compound, space group, case, method, computed electronic band gap [eV], experiment
magnesium copper indium sulfide (MgCu2In2S5), Cm, +3% equibiaxial strain in (010), HSE06, 1.10, -
yttrium chromium nitride (Y2CrN), R-3m, +3% equibiaxial strain in (0001), HSE12s, 0.00, -
CdCu2SeSiTe3, Cm, [100] axis strained uniaxially by -2%, GW (G0W0 from HSE06), 1.29, -
zinc(II) oxide (ZnO), P63/m, -, B1WC, 2.48, ZnO (phase not stated): band gap = 3.37 eV (bulk literature value)